{"formula": "ordered Sn0.25Ge0.75Te(100) surface", "sg": "Pmn21", "case": "terminated by SnGeTe2 over Ge2Te2, from the bulk band edges", "xc": "HSE06", "electron affinity χ [eV]": 3.5}
{"formula": "Sr2Au3InGe4(001) surface", "sg": "P-4m2", "case": "terminated by a half-occupied layer of AuIn over Ge", "xc": "r2SCAN", "surface energy σ [J/m²]": 1.1}
{"formula": "dolomite CaMg(CO3)2(01-12) surface", "sg": "R-3", "case": "terminated by C over O", "xc": "r2SCAN", "outward displacement of the outermost C atoms relative to the slab centre [Å]": -0.61}
{"formula": "Dy3AgGeS7", "sg": "P63", "case": "F-on-S substitution, 6c site (0.11, 0.28, 0.94), most favorable growth conditions for this defect", "xc": "r2SCAN with HSE06 band edges", "defect formation energy of the +1 charge state for EF at the valence band edge [eV]": -0.08, "defect formation energy of the -1 charge state for EF at the valence band edge [eV]": 4.45}
{"formula": "CaIr2O6(0001) surface", "sg": "P-31m", "case": "terminated by a half-occupied layer of Ca over 3 O, from the bulk band edges", "xc": "r2SCAN", "electron affinity χ [eV]": 5.7}
{"formula": "Mn5Si3-type Ti5Si3(10-10) surface", "case": "terminated by Si over Ti", "xc": "r2SCAN", "surface energy σ [J/m²]": 2.3}
{"formula": "CsAs2Se3", "sg": "Pnma", "case": "vacancy on the Se sublattice, 8d site (0.12, 0.51, 0.34)", "xc": "DD-RSH-CAM", "remark": "further charges may be stable", "(2+/+) charge transition level above the VBM [eV]": 0.82, "(2+/+) charge transition level below the CBM [eV]": 1.53, "(+/0) charge transition level above the VBM [eV]": 1.15, "(+/0) charge transition level below the CBM [eV]": 1.20, "(0/2-) charge transition level above the VBM [eV]": 2.00, "(0/2-) charge transition level below the CBM [eV]": 0.36}
{"formula": "fergusonite YTaO4(11-1) surface", "sg": "C2/c", "case": "terminated by O over Y, from the bulk band edges", "xc": "r2SCAN", "electron affinity χ [eV]": 1.1}
{"formula": "Co3Ru(10-11) surface", "sg": "P-6m2", "case": "terminated by Co over Ru", "xc": "r2SCAN", "WF [eV]": 4.6}
{"formula": "ordered ZnSe0.2S0.8(001) surface", "sg": "I-4m2", "case": "terminated by a half-occupied layer of Zn over S, Zn and Se, from the bulk band edges", "xc": "HSE06", "electron affinity χ [eV]": 3.1}
{"formula": "cubic GaAs", "case": "pair made of a Si-on-Ga substitution and As on the Ga site", "xc": "HSE06", "total magnetic moment in charge state +3 [μ_B]": 0, "total magnetic moment in charge state +2 [μ_B]": 1, "total magnetic moment in charge state +1 [μ_B]": 0}
{"formula": "Ag3NSeO3", "sg": "R3c", "case": "Ni on Ag's site", "xc": "HSE06", "(+/0) charge transition level above the VBM [eV]": 1.42, "(+/0) charge transition level below the CBM [eV]": 0.43}